Calculated properties

When USbSe4 (space group C2/m, #12) is calculated with r2SCAN+rVV10, the volume is 29.4 Å³ per atom.

We ran r2SCAN+rVV10 on CsAgAl2Br8 (space group P-3) and found that its volume is 31.4 Å³ per atom.

When La12Ga3N4 (space group Im-3m) is calculated with r2SCAN+rVV10, the volume is 27.2 Å³ per atom.

When CrNi2Zn (space group P4/mmm) is calculated with r2SCAN meta-GGA, the volume is 11.6 Å³ per atom.

When LaMg2Cu2Ge2 (space group R-3m) is calculated with r2SCAN meta-GGA, the volume is 18.9 Å³ per atom.

We ran r2SCAN meta-GGA on Mg6PdSb2 (space group P-62m, #189) and found that its volume is 21.9 Å³ per atom.

We ran r2SCAN meta-GGA on TiPd4In3 (space group P4/mmm, #123) and found that its volume is 17.0 Å³ per atom.

We ran r2SCAN meta-GGA on Zr4Ru3Ir (space group Pmmm, #47) and found that its volume is 17.4 Å³ per atom.